Calculated properties

Ga2GeTe4 [Pnma]; r2SCAN+rVV10; theoretical density: 5.81 g/cc; formation energy with respect to competing phases: 116 meV per atom; atomisation energy per atom: 3.05 eV atom⁻¹; DOS at E_F: 0.11 per eV per atom
(001) CaCoBH surface [P4/nmm], no spin; r2SCAN meta-GGA; surface energy per unit area: 0.8 J/m^2
copper tungsten oxide (Cu2WO6) [P4_2/mnm]; r2SCAN meta-GGA; heat of formation: -1.3 eV atom⁻¹
scandium zirconium iron germanide (Sc2ZrFe3Ge3) [Pnma]; GGA-PBEsol; shear elastic modulus: 72 GPa; tensile modulus: 186 GPa